First-principles data

Within HSE06 ΔSCF on r2SCAN+rVV10 geometries, a surface Hf atom (bonded to 6 O, and to Cl of the adsorbate; 1.4 Å below the adsorbate-free surface's top heavy atom) beside intact adsorbed SiMe3Cl on clean m-HfO2(-111) (coverage 0.76 per nm²) (remark: its lab check passed, but had no case like this; its calibration, in a metal, may not carry over; at best metastable, as a reacted form is lower; less sure for a transition metal in a compound) is found to have a Hf 4f7/2 binding energy (referenced to the vacuum level of the adsorbate-free surface, calibrated to one measured line) of 21.74 eV.
Within r2SCAN ΔSCF on r2SCAN+rVV10 geometries, a Hf atom (in Cl3Hf; bonded to 3 Cl, and to Si of the surface) of the adsorbed product of the step Si-H* + HfCl4 → Si-HfCl3* + HCl on (2×1)-reconstructed Si(100) surface with each dimer atom capped by one H (coverage 0.85 per nm²) (remark: its lab check passed, but had no case like this; its calibration, in a metal, may not carry over; the product may have lower forms; less sure, as electrons probably drifted into a level that the hole pulls down; less sure for a transition metal in a compound) is found to have a Hf 4f7/2 binding energy (referenced to the vacuum level of the adsorbate-free surface, calibrated to one measured line) of 21.62 eV.
Within HSE06 ΔSCF on r2SCAN+rVV10 geometries, a Hf atom (in C7H12HfNO; bonded to O, N and 5 C, and to O of the surface) of the adsorbed product of the step O-Hf(C5H5)(NMe2)2* + H2O → O-Hf(C5H5)(NMe2)(OH)* + HNMe2 (earlier: HfCp(NMe2)3 binds at O-H and loses NMe2 as HNMe2) on α-cristobalite SiO2 (101) with silanol number αOH = 4.9 nm⁻² (single silanols) (coverage 0.61 per nm²) (remark: its lab check passed, but had no case like this; its calibration, in a metal, may not carry over; the product may have lower forms; less sure for a transition metal in a compound) is found to have a Hf 4f7/2 binding energy (referenced to the vacuum level of the adsorbate-free surface, calibrated to one measured line) of 21.71 eV.
Within PBEsol ΔSCF on r2SCAN+rVV10 geometries, a Hf atom (in Cl3Hf; bonded to 3 Cl, and to 3 O of the surface) of the adsorbed product of the step HfCl4 → HfCl3* + Cl* on clean α-Al2O3(0001) slab (coverage 0.73 per nm²) (remark: its lab check passed, but had no case like this; its calibration, in a metal, may not carry over; the product may have lower forms; less sure for a transition metal in a compound) is found to have a Hf 4f7/2 binding energy (referenced to the vacuum level of the adsorbate-free surface, calibrated to one measured line) of 22.01 eV.
Within r2SCAN ΔSCF on r2SCAN+rVV10 geometries, a Hf atom (in Cl3Hf; bonded to 3 Cl, and to 4 N of the surface) of the adsorbed product of the step N-H* + HfCl4 → N-HfCl3* + HCl on β-Si3N4(0001) surface with 6.0 NH2 and 6.0 NH groups per nm² (coverage 0.67 per nm²) (remark: its lab check passed, but had no case like this; its calibration, in a metal, may not carry over; the product may have lower forms; less sure, as electrons probably drifted into a level that the hole pulls down; less sure for a transition metal in a compound) is found to have a Hf 4f7/2 binding energy (referenced to the vacuum level of the adsorbate-free surface, calibrated to one measured line) of 20.38 eV.
Within RPBE ΔSCF on r2SCAN+rVV10 geometries, a Hf atom (bonded to 4 N, and to 2 Ru of the surface) of intact adsorbed Hf(NEtMe)4 on bare Ru(0001) (coverage 0.63 per nm²) (remark: its lab check passed, but had no case like this; its calibration, in a metal, may not carry over; less sure for a transition metal in a compound) is found to have a Hf 4f7/2 BE (vs. EF, one-point calibration to experiment) of 15.10 eV.